We ran DFT-PBEsol on Cu₂GeSe₃ (P31m) and found that its D(E) averaged from about 0.4 eV below to about 0.4 eV above EF is 0.459 states/eV per atom and its ΔE (vs. Imm2 phase) is 69.63 meV/atom.

When ScCoIr₂B₂ (Cccm) (-1% (010) biaxial strain) is calculated with DFT (LDA), the D(E) averaged from about 0.4 eV below to about 0.4 eV above EF is 0.481 states/eV per atom.

When A15 Nb₃Au is calculated with DFT-PBEsol, the D(E) averaged from about 0.4 eV below to about 0.4 eV above EF is 1.151 states/eV per atom, the G_Hill is 70.05 GPa, the Young's modulus (Voigt–Reuss–Hill average) is 188.4 GPa, the elastic tensor component C11 is 373.0 GPa, the elastic tensor component C12 is 116.8 GPa and the elastic tensor component C44 is 45.64 GPa.

We ran DFT-r2SCAN on Mg4Cu3AgAl4 (P2/m) and found that its D(E) averaged from about 0.4 eV below to about 0.4 eV above EF is 0.240 states/eV per atom, its Γ-point frequency of the computational cell's topmost phonon branch is 433.9 cm⁻¹ and its energy relative to the composition-weighted average of MgCuAl and MgAgAl in their Imma forms is 5.605 meV/atom.

We ran DFT-HSE06 on ZrVGe (P4/nmm) and found that its D(E) averaged from about 0.4 eV below to about 0.4 eV above EF is 0.340 states/eV per atom and its Γ-point frequency of the computational cell's topmost phonon branch is 319.8 cm⁻¹.

When Mg₂TaO₃ (P3̄m1) is calculated with HSE12 (remark: doubtful: a missing or small moment may come from starting with too little spin, or none), the D(E) averaged from about 0.4 eV below to about 0.4 eV above EF is 0.107 states/eV per atom.

We ran HISS on InGa₂ (I4₁/amd) and found that its D(E) averaged from about 0.4 eV below to about 0.4 eV above EF is 0.377 states/eV per atom.

When PtZn₂Al (P4/mmm) is calculated with rVV10+SOC, the D(E) averaged from about 0.4 eV below to about 0.4 eV above EF is 0.267 states/eV per atom.